Computed values

1. Ca2PtGe3 (space group Fmmm): r²SCAN mean Bader charge (Ca) 1.44 e, mean Bader charge (Pt) -1.36 e, mean Bader charge (Ge) -0.51 e
2. TlHCl2 (space group I4/mcm, No. 140): r2SCAN+rVV10 mean Bader charge (Tl) 0.76 e, mean Bader charge (H) 0.43 e, mean Bader charge (Cl) -0.59 e
3. Na3CrH6 (space group R-3, No. 148): r²SCAN mean Bader charge (Na) 0.85 e, mean Bader charge (Cr) 1.25 e, mean Bader charge (H) -0.63 e
4. C16H16CuN2O10 (space group P-1, No. 2): r2SCAN+rVV10 mean Bader charge (N) 0.30 e, mean Bader charge (H) 0.15 e, mean Bader charge (Cu) 1.30 e, mean Bader charge (C) 0.31 e, mean Bader charge (O) -0.92 e
5. NiRhPtAl (space group I-4m2, No. 119): r²SCAN mean Bader charge (Ni) 0.26 e, mean Bader charge (Rh) -0.86 e, mean Bader charge (Pt) -1.50 e, mean Bader charge (Al) 2.10 e
6. ZrPd5 (space group C2/m, No. 12): r²SCAN mean Bader charge (Zr) 1.83 e, mean Bader charge (Pd) -0.37 e
7. Ba2PrInSe5 (space group Cmc21): r2SCAN+rVV10 mean Bader charge (Ba) 1.46 e, mean Bader charge (Pr) 1.86 e, mean Bader charge (In) 1.09 e, mean Bader charge (Se) -1.18 e
8. K2Mg2PoO6 (space group C2/m, No. 12): r²SCAN mean Bader charge (K) 0.85 e, mean Bader charge (Mg) 1.75 e, mean Bader charge (Po) 2.92 e, mean Bader charge (O) -1.36 e
9. LiCa2ScTe4 (space group P2/m, No. 10): r2SCAN+rVV10 mean Bader charge (Li) 0.90 e, mean Bader charge (Ca) 1.46 e, mean Bader charge (Sc) 1.73 e, mean Bader charge (Te) -1.39 e
10. Bi5CoFe4O15 (space group P1, No. 1): r2SCAN+U mean Bader charge (Bi) 1.94 e, mean Bader charge (Co) 1.64 e, mean Bader charge (Fe) 1.86 e, mean Bader charge (O) -1.25 e
11. Ba7As4O (space group C2/m, No. 12): r2SCAN+rVV10 mean Bader charge (Ba) 1.29 e, mean Bader charge (As) -1.90 e, mean Bader charge (O) -1.44 e
12. SbSe (space group C2/m, No. 12): r2SCAN+rVV10 mean Bader charge (Sb) 0.64 e, mean Bader charge (Se) -0.64 e
13. C18H30N12NiO8S6 (space group P-1): r2SCAN+rVV10 mean Bader charge (Ni) 0.73 e, mean Bader charge (C) 0.26 e, mean Bader charge (O) -1.37 e, mean Bader charge (N) -1.00 e, mean Bader charge (H) 0.37 e, mean Bader charge (S) 1.05 e
14. Y2Mg3Pd2 (space group C2/m): r²SCAN mean Bader charge (Y) 1.51 e, mean Bader charge (Mg) 1.12 e, mean Bader charge (Pd) -3.11 e
15. NbNiSn (space group P63/mmc, No. 194): r²SCAN mean Bader charge (Nb) 0.87 e, mean Bader charge (Ni) -0.58 e, mean Bader charge (Sn) -0.28 e
16. Na2Mn2Si2O7 (space group P21/c, No. 14): r2SCAN+U mean Bader charge (Na) 0.89 e, mean Bader charge (Mn) 1.53 e, mean Bader charge (Si) 3.30 e, mean Bader charge (O) -1.63 e
17. Sc4Ga2S (space group C2/m, No. 12): r²SCAN mean Bader charge (Sc) 1.40 e, mean Bader charge (Ga) -1.88 e, mean Bader charge (S) -1.86 e
18. Zr2Ir2Al (space group Immm): r²SCAN mean Bader charge (Zr) 1.67 e, mean Bader charge (Ir) -2.54 e, mean Bader charge (Al) 1.75 e
19. La10Ga5Br4 (space group I4/mcm, No. 140): r2SCAN+rVV10 mean Bader charge (La) 1.14 e, mean Bader charge (Ga) -1.64 e, mean Bader charge (Br) -0.80 e
20. Sr3Rh3Si2 (space group Pnma, No. 62): r²SCAN mean Bader charge (Sr) 1.30 e, mean Bader charge (Rh) -1.35 e, mean Bader charge (Si) 0.08 e
21. La4GeAs2 (space group I-42d): r2SCAN+rVV10 mean Bader charge (La) 1.35 e, mean Bader charge (Ge) -1.87 e, mean Bader charge (As) -1.77 e
22. ThPo2I2 (space group C2/m): r2SCAN+rVV10 mean Bader charge (Th) 2.01 e, mean Bader charge (Po) -0.40 e, mean Bader charge (I) -0.60 e
23. K3LuF6 (space group C2/m, No. 12): r²SCAN mean Bader charge (K) 0.90 e, mean Bader charge (Lu) 2.32 e, mean Bader charge (F) -0.84 e
24. Cr3BO6 (space group Pnma, No. 62): r2SCAN+U mean Bader charge (Cr) 1.88 e, mean Bader charge (B) 2.42 e, mean Bader charge (O) -1.34 e
25. LaRhCuGa2 (space group P4/nmm, No. 129): r²SCAN mean Bader charge (La) 1.58 e, mean Bader charge (Rh) -1.16 e, mean Bader charge (Cu) -0.43 e, mean Bader charge (Ga) 0.01 e
26. Ta2VPtN (space group P4/mmm, No. 123): r²SCAN mean Bader charge (Ta) 1.43 e, mean Bader charge (V) 1.09 e, mean Bader charge (Pt) -2.00 e, mean Bader charge (N) -1.95 e
27. Sc3Au2 (space group P4/mbm, No. 127): r²SCAN mean Bader charge (Sc) 1.44 e, mean Bader charge (Au) -2.16 e
28. Fr2O2 (space group Immm, No. 71): r2SCAN+rVV10 mean Bader charge (Fr) 0.82 e, mean Bader charge (O) -0.82 e
29. Ta10Ga6N (space group P-31m): r²SCAN mean Bader charge (Ta) 0.82 e, mean Bader charge (Ga) -1.06 e, mean Bader charge (N) -1.84 e
30. Ti3NbS8 (space group R-3m): r2SCAN+rVV10 mean Bader charge (Ti) 1.83 e, mean Bader charge (Nb) 1.97 e, mean Bader charge (S) -0.93 e
31. TaW3 (space group Cmcm): r²SCAN mean Bader charge (Ta) 0.78 e, mean Bader charge (W) -0.26 e
32. Hf3Pd2Al4 (space group C2/m, No. 12): r²SCAN mean Bader charge (Hf) 1.24 e, mean Bader charge (Pd) -2.52 e, mean Bader charge (Al) 0.33 e